## monoclinic AlO4V in #13, substitutional Mg impurity at the Al site, substitution level 1/4
r2SCAN+D3(BJ)-ATM results
net spin moment of the cell: 1 μB
largest spin moment on one atom: 0.425 μB

## In2AlPAs2 in P1, Si substituting for Al (next to 4 As), 1 in 4
GGA-PBEsol results
remark: doubtful
net spin moment of the cell: 0.091 μB
largest spin moment on one atom: 0.013 μB

## ilmenite NiO3Ti in #148, substitutional As impurity at the Ni site, substitution level 1/8
HSE results
remark: not the ground state
net spin moment of the cell: 13 μB
largest spin moment on one atom: 1.731 μB

## cubic Lu2O7Sn2 in #227, substitutional Ti impurity at the Lu site, substitution level 1/8
GGA-PBEsol results
remark: doubtful: the moment doesn't fit the electron count, so bands are partly filled on this k-mesh
net spin moment of the cell: 0.889 μB
largest spin moment on one atom: 0.639 μB

## monoclinic O2Si in #12, substitutional C impurity at the O site (site 8 of 8), substitution level 1/24
r²SCAN results
net spin moment of the cell: 2 μB
largest spin moment on one atom: 1.032 μB

## Ba3Ti4O9 in R-3m, Na substituting for Ba (12-fold site), 1 in 6
HSE results
net spin moment of the cell: 7 μB
largest spin moment on one atom: 0.735 μB

## CoPt3 in Pm-3m, Ta substituting for Co, 1 in 8
HSEsol results
remark: doubtful
net spin moment of the cell: 23.32 μB

## monoclinic Al8As4P3Sb in #6, neutral missing Sb atom, 64-atom supercell
DFT-LDA results
remark: doubtful: the moment doesn't fit the electron count, so bands are partly filled on this k-mesh
net spin moment of the cell: 0.508 μB
largest spin moment on one atom: 0.026 μB

## paratellurite (O2Te), substitutional Mo impurity at the Te site, 25% Mo doping
mBJ results
net spin moment of the cell: 2 μB
largest spin moment on one atom: 1.691 μB

## GeHfO3 in R3m, Ag substituting for Ge, 1 in 7
GGA-PBEsol results
net spin moment of the cell: 0.996 μB
largest spin moment on one atom: 0.041 μB

## tetragonal O3SrTi in #140, substitutional Na impurity at the Sr site, substitution level 1/8
HSE results
remark: doubtful
net spin moment of the cell: 1 μB

## rock-salt OSr in #225, substitutional Ta impurity at the Sr site, substitution level 1/16
GGA-PBEsol results
remark: doubtful
net spin moment of the cell: 0.388 μB
largest spin moment on one atom: 0.088 μB